DFT results

Formula & Functional & Interfacial binding energy (E$_b$) [meV/Å²] & Interlayer distance [Å] & Interface dipole potential step [eV] \\
\hline
bilayer with MoSe$_2$ on top of CdPSe$_3$ & r2SCAN+rVV10 & 14.8 & 3.55 & 0.0333 \\
bilayer with CaI$_2$ on top of GeSe & r2SCAN+rVV10 & 12.0 & 3.58 & -0.136 \\